ThTe₂S [No. 11] | r²SCAN+rVV10 | theoretical density 6.88 g/cc | decomposition energy (negative if stable) 67 meV per atom | cohesive energy E_c 5.04 eV per atom
PbCl₂ (lead(II) chloride) [No. 129] | r²SCAN | theoretical density 5.81 g/cc [experiment: PbCl2 (cotunnite, Pnma): density = 5.8 g/cm³]
Nb₂VSnH [No. 40] | r²SCAN | theoretical density 8.17 g/cc | decomposition energy (negative if stable) 23 meV per atom | cohesive energy E_c 4.87 eV per atom | DOS at the Fermi level 0.30 per eV per atom
Sr₂PdSiC₆ [No. 187] | r²SCAN | theoretical density 4.25 g/cc | decomposition energy (negative if stable) -41 meV per atom | cohesive energy E_c 6.14 eV per atom | DOS at the Fermi level 0.35 per eV per atom